Simulation summary

With optB86b-vdW, we obtain for monoclinic ordered Cu₂Sn₀.₅Ge₀.₅Te₃ (Cm) (remark: doubtful: it includes the strain energy of another functional's geometry) an excess enthalpy over a mechanical mixture of Cm Cu₂SnTe₃ and Cm Cu₂GeTe₃ of 2.038 meV atom⁻¹.